Computed values

* Tl2MnCoBr6 (space group No. 164): PBE net magnetic moment μ 0.78 Bohr magnetons per atom